Computed values

[DFT (r2SCAN)] MnOsSi2 in P21, #4: magnetic moment = 0.75 μB per atom